compound	symmetry	case	experimental value	functional	remark	result
Bi2O11Ti4	C2/m	-	Bi2O11Ti4 (monoclinic, C2/c): optical gap 3.24 eV (powder, UV-Vis diffuse reflectance)	HSE06 hybrid DFT	-	calculated band gap 3.57 eV
Ag2Mo	R-3m	-	-	PET-MAD-S 1.6 (machine-learned potential)	-	elastic constant C11 152.8 GPa; elastic constant C12 220.6 GPa; elastic constant C13 68.22 GPa; elastic constant C33 203.7 GPa; elastic constant C44 11.79 GPa
L12 NiPt3	-	+6.75% shear strain between [110] and [001]	-	PBEsol+DMFT	-	largest lasting moment of a d shell in the paramagnet 0.488 μB; largest instantaneous moment of a d shell 1.078 μB; mass enhancement of the quasiparticles 1.721
SrNiF6	R-3m	at 16 GPa	-	PET-OMAD-S (machine-learned potential)	without LO-TO splitting	highest zone-center phonon frequency 687 cm-1